First-principles data

Crystal & Space group & System & Method & Remark & Result \\
\hline
ThCr2Si2-type PrCo2P2 & - & - & DFT-r2SCAN & - & volume 15 Å³ per atom \\
Mg2SnS4 & Pnma & Sn-on-Mg antisite, position 4a, x/a = 0, y/b = 0, z/c = 0 & r²SCAN with HSE06 band edges & further charges may be stable & transition level above valence band (+2/+1) 1.53 eV; transition level below conduction band (+2/+1) 1.71 eV; transition level above valence band (+1/0) 1.75 eV; transition level below conduction band (+1/0) 1.49 eV \\